First-principles data

HSE06@PBE run on trigonal CdTe3Zn2 (#156) finished: calculated E_gap = 1.47 eV